{"formula": "MgZn₃Si₄N₈", "sg": "P1", "xc": "PBE+D2", "remark": "doubtful: it includes the strain energy of another functional's geometry", "energy of mixing from ZnSiN2 and MgSiN2 in the Pna21 structure [meV/atom]": -3.881}
{"formula": "MgZnSi₂N₄", "sg": "Pc", "xc": "DFT-PBE", "remark": "doubtful: it includes the strain energy of another functional's geometry", "energy of mixing from ZnSiN2 and MgSiN2 in the Pna21 structure [meV/atom]": -4.225}
{"formula": "Mg₃ZnSi₄N₈", "sg": "P1", "xc": "B3LYP", "remark": "doubtful: it includes the strain energy of another functional's geometry", "energy of mixing from ZnSiN2 and MgSiN2 in the Pna21 structure [meV/atom]": -2.854}